Calculated properties

Task: estimate the r2SCAN+rVV10 result for wurtzite GaN alloyed with Be and Hf at 25% and 25% of the cation sites, respectively (zero stress, one Ga24Be12Hf12N48 special quasirandom structure (SQS)) (remark: not checked against measurements).
Answer: open-circuit longitudinal sound velocity along the c axis 6.25 km s⁻¹

Q: What does r²SCAN give for wurtzite AlN alloyed with Mg and Zr at 8.33% and 8.33% of the cation sites, respectively ((0001) thin film under -2% biaxial strain, one quasirandom Al40Mg4Zr4N48 supercell) (remark: not checked against measurements)?
A: The open-circuit longitudinal sound velocity along the c axis is 10.28 km s⁻¹.